Simulation summary

TiTaTe4 in P-31m; r²SCAN+rVV10; net magnetic moment μ: 0.03 Bohr magnetons per atom
Ba2MnBi2 in Ibam; r²SCAN+rVV10; volume: 37.8 Å3/atom
SrMn2As2 in I4/mmm; r2SCAN meta-GGA; net magnetic moment μ: 0.00 Bohr magnetons per atom
CuVF6 in P21/c; r²SCAN+U; ΔHf: -2.53 eV per atom